DFT results

Ga-on-Si substitution near the Si₃N₄/polar GaN interfaces, 2.6 Å deep in a-Si₃N₄ on Ga-face GaN (0001), interface 1, 4 N neighbours by DFT-HSE06 (remark: one site in one model; the defect moves or rebonds away from this site; this method missed its lab check) → isotropic N-14 hyperfine coupling of the atom with the most spin (charge state 0) 33.3 MHz
N_O with added F near the a-Al₂O₃/a-InGaZnO₄ interface, 6.5 Å from interface 1 on the amorphous InGaZnO₄ side by DFT-HSE06 (remark: one site in one model; this method missed its lab check) → isotropic N-14 hyperfine coupling of the atom with the most spin (charge state +2) 18.0 MHz